a mean-field microkinetic model on RPBE//rev-vdW-DF2 (worse than guessing on published processes) gives thermal ALD of Rh on Rh(111) from [RhCl(PF3)2]2, then (CH3)2NNH2 (doses: 10 Pa for 2 s then 100 Pa for 10 s, with 5 s purges) (remark: this model missed its lab check; no growth of Rh; that may be false, as this functional puts deposition too far uphill) a net growth per cycle of rhodium at a deposition temperature of 100 °C of 0.00 atoms/nm².
a mean-field microkinetic model on rev-vdW-DF2 (worse than guessing on published processes) gives thermal ALD of RhSi on Si-terminated MnP-type RhSi(011) (axes b < a < c) from RhF6, then SiH2I2 (doses: 10 Pa for 2 s then 100 Pa for 10 s, with 5 s purges) (remark: this model missed its lab check; some by-products' volatility is assumed; saturation is unsure, as dense layers rebuild the surface; by-products leave only because the model's crowding weakens their binding; self-limited growth; the amount may depend on the film's assumed reach) a net growth per cycle of rhodium at a deposition temperature of 300 °C of 2.6 atoms/nm², a net growth per cycle of silicon at a deposition temperature of 300 °C of 2.2 atoms/nm², a net growth per cycle of rhodium at a deposition temperature of 400 °C of 10 atoms/nm² and a net growth per cycle of silicon at a deposition temperature of 400 °C of 14 atoms/nm².